{"compound": "hexagonal La₂O₃", "system": "complex formed by interstitial H and N substituting for O, charge -1, spin 1/2, on the O site with 6 La at a mean 2.73 Å, about C3v symmetry, nucleus: La with 6 O at 2.36 to 2.78 Å, 1 H at 2.38 Å and 1 N at 2.83 Å, 2.38 Å from the atom with the most spin, mean of 3 alike", "method": "HSE", "remark": "hardly checked against measurements for such a metal; this charge is never the stable one; the orbital term is left out, and may be large; the isotropic part lacks core polarization", "eigenvalue of the ¹³⁹La hyperfine interaction tensor with the smallest absolute value [MHz]": -7.50, "intermediate-magnitude principal value of the ¹³⁹La hyperfine tensor [MHz]": -21.4, "largest-magnitude principal value of the HFC tensor A(¹³⁹La) [MHz]": -23.2}